Formula & Space group & System & Functional & Remark & Result \\
\hline
PtSi & P6$_{3}$mc, #186 & - & PBE & - & density of states within about 0.2 eV of the Fermi level 0.310 states/eV per atom; mean Fermi velocity 9.595 10⁵ m/s; energy relative to the Pnma structure 271.1 meV/atom \\
WMoB & P3m1 & - & PBEsol & - & density of states within about 0.2 eV of the Fermi level 0.403 states/eV per atom; mean Fermi velocity 5.779 10⁵ m/s \\
TaGe & P6$_{3}$/mmc, #194 & optimized at 4 GPa, initially NiAs-type & LDA & - & density of states within about 0.2 eV of the Fermi level 0.466 states/eV per atom; mean Fermi velocity 5.631 10⁵ m/s \\
Heusler Ni2MnSn & Fm-3m & - & PBE & - & density of states within about 0.2 eV of the Fermi level 0.648 states/eV per atom; mean Fermi velocity 4.501 10⁵ m/s; spin polarisation near the Fermi level -26.23 %; largest spin moment on one atom 3.583 μB; Drude plasma energy (mean over directions) 5.673 eV; resistivity times mean free path, ρλ (mean over directions) 9.187 10⁻¹⁶ Ω m² \\
Hf$_{5}$Al$_{2}$C$_{3}$ & R$\bar{3}$m, #166 & - & PBEsol & - & density of states within about 0.2 eV of the Fermi level 0.268 states/eV per atom \\
Ga2NAs & P3m1 & on the lattice of Ga2NP & revTPSS & - & density of states within about 0.2 eV of the Fermi level 0.123 states/eV per atom \\
PtNi$_{3}$Cu$_{2}$Al$_{4}$ & P3m1, #156 & under biaxial strain of +1% in the (10$\bar{1}$0) plane, other dimensions fixed & SCAN & - & density of states within about 0.2 eV of the Fermi level 0.505 states/eV per atom \\
SrPbDySbO6 & F-43m & - & r2SCAN+D3(BJ) & - & density of states within about 0.2 eV of the Fermi level 0.668 states/eV per atom; spin polarisation near the Fermi level -100 %; largest spin moment on one atom 4.832 μB \\
ScVMnOs & F$\bar{4}$3m, #216 & - & PBE & doubtful & density of states within about 0.2 eV of the Fermi level 0.672 states/eV per atom; mean Fermi velocity 3.637 10⁵ m/s; spin polarisation near the Fermi level -62.77 %; largest spin moment on one atom 1.546 μB \\
Fe$_{2}$CoNi & R3m, #160 & - & WC & - & density of states within about 0.2 eV of the Fermi level 1.199 states/eV per atom; mean Fermi velocity 2.292 10⁵ m/s; spin polarisation near the Fermi level -59.84 %; largest spin moment on one atom 2.532 μB \\
Mg$_{2}$CuGeO$_{4}$ & Cm, #8 & - & rev-vdW-DF2 & - & density of states within about 0.2 eV of the Fermi level 0.322 states/eV per atom \\
delta-WN & P$\bar{6}$m2, #187 & (0001) in-plane biaxial strain of +1% & LDA & doubtful: the k-mesh, or the interpolation on it, may be too coarse & density of states within about 0.2 eV of the Fermi level 0.494 states/eV per atom \\
Nb$_{2}$Ru$_{3}$Co$_{3}$ & P$\bar{4}$m2, #115 & - & PBE & - & density of states within about 0.2 eV of the Fermi level 1.075 states/eV per atom \\
Zr2CN & P4/mmm & -3% uniaxial strain along [001] & LDA & - & density of states within about 0.2 eV of the Fermi level 0.243 states/eV per atom; mean Fermi velocity 8.116 10⁵ m/s; energy relative to the unstrained cell 20.02 meV/atom; uniaxial stress, positive in tension -18.62 GPa \\
MoP & P-6m2 & -2.4% uniaxial strain along [0001] & r2SCAN & - & density of states within about 0.2 eV of the Fermi level 0.412 states/eV per atom; mean Fermi velocity 5.937 10⁵ m/s; energy relative to the unstrained cell 11.32 meV/atom; uniaxial stress, positive in tension -10.38 GPa \\
NbSn2S6 & P-3m1 & - & PBE & - & density of states within about 0.2 eV of the Fermi level 0.293 states/eV per atom \\
VHfCN & R3m & on the lattice of TiHfCN & PBE & - & density of states within about 0.2 eV of the Fermi level 0.509 states/eV per atom; mean Fermi velocity 3.612 10⁵ m/s \\
alpha-MoB2 & P6/mmm & -2% biaxial strain in the (0001) plane & PBEsol & - & density of states within about 0.2 eV of the Fermi level 0.482 states/eV per atom; mean Fermi velocity 6.542 10⁵ m/s; energy relative to the unstrained cell 11.75 meV/atom; mean in-plane stress, positive in tension -11.45 GPa \\
NbMoC2 & Pmm2 & +1% biaxial strain in the (001) plane, other dimensions held & SCAN & - & density of states within about 0.2 eV of the Fermi level 0.632 states/eV per atom; mean Fermi velocity 3.661 10⁵ m/s; energy relative to the unstrained cell 5.674 meV/atom; mean in-plane stress, positive in tension 7.727 GPa \\
WMoN$_{2}$ & P6$_{3}$/mmc, #194 & +2% strain applied along the [1$\bar{1}$00] axis & LDA & - & density of states within about 0.2 eV of the Fermi level 0.363 states/eV per atom; uniaxial stress, positive in tension 10.38 GPa \\
Ti$_{6}$GaAlC$_{2}$ & P4/mmm, #123 & - & r2SCAN & - & density of states within about 0.2 eV of the Fermi level 0.562 states/eV per atom \\
MoPtNi & Imm2, #44 & - & PBEsol & - & density of states within about 0.2 eV of the Fermi level 0.671 states/eV per atom; mean Fermi velocity 4.238 10⁵ m/s \\
B2 MgY & Pm-3m & - & r2SCAN & - & density of states within about 0.2 eV of the Fermi level 1.135 states/eV per atom; mean Fermi velocity 3.455 10⁵ m/s \\
NiIn$_{3}$ & P6$_{3}$/mmc, #194 & - & PBEsol & doubtful & density of states within about 0.2 eV of the Fermi level 0.450 states/eV per atom \\